Simulation summary

compound, case, method, remark, log10 of the uptake rate ratio of W(110) to SiO₂ at 150 °C
bare W(110) vs. a-SiO₂ (4.1 OH/nm²), "initial uptake of methoxo(methyl)bis(methylcyclopentadienyl)hafnium after the inhibitor trimethoxy(propyl)silane (100 Pa; a full layer wherever it stays), P_prec = 10 Pa", transition-state theory on rev-vdW-DF2//r2SCAN+rVV10 (no better than guessing on published processes), "this method missed its lab check on sticking probabilities; first steps on ideal surfaces, not a film's selectivity; one patch of a glass that a learned potential made; the reference surface relaxed to a lower form; the slab has a lower form; this approach missed its lab check on selectivity", -18.5